DFT results

TiNbRu4Al2 (space group R-3m) by DFT (PBEsol) => DOS near E_F (about ±0.2 eV) 0.546 states/eV per atom, shear modulus (VRH average) 109.8 GPa, Young's modulus (Voigt–Reuss–Hill average) 285.6 GPa, elastic stiffness c11 384.3 GPa, elastic stiffness c12 165.4 GPa, elastic stiffness c13 164.2 GPa
Mg3Au, (0001)-oriented film, ~8 Å thick, outermost Mg replaced by Sc by r2SCAN meta-GGA => DOS near E_F (about ±0.2 eV) 0.555 states/eV per atom
TaNbN2 (space group P-3m1), (10-10) surface, 7.5 Å film by DFT (PBEsol) => DOS near E_F (about ±0.2 eV) 0.455 states/eV per atom
ordered W0.5Mo0.5 (space group Cmmm, orthorhombic), (0 1 0) slab, 9.0 Å thick film by DFT-LDA => DOS near E_F (about ±0.2 eV) 0.883 states/eV per atom
Hf2S (space group P63/mmc), (10-10) surface, 8.8 Å film by DFT (PBE) => DOS near E_F (about ±0.2 eV) 0.875 states/eV per atom
CrRu2Si (space group Fm-3m) by DFT (PBEsol) (remark: not the ground state) => DOS near E_F (about ±0.2 eV) 0.433 states/eV per atom, ⟨v_F⟩ 1.339 10⁵ m/s, degree of spin polarisation around E_F 96.94 %, largest local magnetic moment (spin contribution) 2.019 μB
NiCu3 (space group R-3m, rhombohedral), (11-20) slab, 3.7 Å thick film by DFT (PBEsol) => DOS near E_F (about ±0.2 eV) 0.604 states/eV per atom, degree of spin polarisation around E_F -36.03 %, largest local magnetic moment (spin contribution) 0.531 μB
nickel monoboride (space group Cmcm, orthorhombic), (0 0 1) slab, 8.9 Å thick film by DFT (PBEsol) => DOS near E_F (about ±0.2 eV) 0.320 states/eV per atom
ZrMo2S6 (space group Cm, monoclinic), two-dimensional crystal, 2-layer-thick film by PBE+D3(BJ) => DOS near E_F (about ±0.2 eV) 0.584 states/eV per atom
TiGeSi (space group F222, orthorhombic) by optB88-vdW => DOS near E_F (about ±0.2 eV) 0.362 states/eV per atom
zirconium monogermanide (space group Fm-3m, cubic) by DFT-LDA => DOS near E_F (about ±0.2 eV) 0.251 states/eV per atom, ⟨v_F⟩ 4.688 10⁵ m/s
PtPb (space group P63/mmc), (10-10) surface, 11.4 Å film by DFT (PBE) => DOS near E_F (about ±0.2 eV) 0.522 states/eV per atom